When Ge substituting for Sn (4-fold site) in BaIr2Sn2 (Cmme) (1 in 12) is calculated with r2SCAN+SOC, the substitution energy is 0.05 eV.
We ran r2SCAN+rVV10 on a substitutional Hf dopant in Co (Fm-3m) (3.7% Hf) and found that its density of states within about 0.4 eV of the Fermi level is 0.758 states/eV per atom, its spin polarisation near the Fermi level is -65.38 %, its net spin moment of the cell is 45.75 μB and its largest spin moment on one atom is 1.972 μB.
We ran vdW-DF-C09 on neutral H at an interstitial site in Sc2HfS4 (Cmmm) (28-atom cell, from the pure elements) (remark: doubtful: it includes the strain energy of another functional's geometry) and found that its formation energy is 0.51 eV.
When ZrTi5Ge3 (Amm2) is calculated with SevenNet-l3i5 (machine-learned potential), the transverse speed of sound in a polycrystal is 2.539 km/s and the elastic Debye temperature is 329.5 K.
We ran optB88-vdW on CaPdAl6 (P4/mmm) and found that its density of states within about 0.4 eV of the Fermi level is 0.288 states/eV per atom.
When LaRhAl5 (P4/mmm) is calculated with HSE, the density of states within about 0.4 eV of the Fermi level is 0.230 states/eV per atom.
We ran GGA-PBEsol on a (010)-oriented Tl4InI5 surface (Immm) (10.3 Å film) and found that its calculated smallest direct gap is 1.859 eV.
We ran SG4 on IrRhPt4Al8 (P2/m) and found that its formation energy is -0.98 eV/atom.
We ran GGA-PBEsol on neutral interstitial Ti in Ba2TiNbO6 (Fm-3m) (40-atom cell, from the pure elements) and found that its formation energy is 4.76 eV.
When TaN (I41md) is calculated with r²SCAN, the calculated band gap is 0.75 eV. In experiments on TaN (ε, hexagonal B35), the band gap is 0 eV (a metal, no gap).
We ran LDA on In2GaAl2As5 (Imm2) and found that its calculated band gap is 0.45 eV.
When a neutral Ge vacancy in SnSi3C2Ge2 (C2) (32-atom cell, from the pure elements) is calculated with GGA-PBEsol, the formation energy is 2.05 eV.
We ran GGA-PBEsol on YScAl2O6 (Pmn21) and found that its calculated band gap is 4.82 eV.
When Ca3AlO (Pm-3m) is calculated with LDA, the density of states within about 0.4 eV of the Fermi level is 0.587 states/eV per atom.
We ran r2SCAN+D3(BJ) on a (11-20)-oriented Ta4AuSiC2 surface (P-6m2) (6.3 Å film) and found that its surface energy is 3.00 J/m2.
We ran GGA-PBEsol on Ga substituting for Sn in Cd2SnSiAs4 (I-4) (1 in 4) and found that its substitution energy is 0.12 eV.